Simulation summary

Ti2HfCN2 (Cm), neutral nitrogen-site vacancy (next to 3 Hf and 3 Ti), (11-20) biaxial strain ε = -1.5%, 24-atom cell, relative to the pure elements by DFT-LDA (remark: doubtful: it includes the strain energy of another functional's geometry) -> formation energy 3.52 eV
In2BPSb2 (P3m1), (11-20) face, 6.3 Å thick film by DFT (PBE) -> density of states within about 0.2 eV of the Fermi level 0.246 states/eV per atom
NbMnN (I41md), (110) face, 4.5 Å thick film by DFT (PBE) (remark: doubtful) -> largest spin moment on one atom 1.947 μB
Ga2Ge2O7 (C2/c), (001) surface, 13.9 Å film by DFT (PBE) -> electron affinity 4.67 eV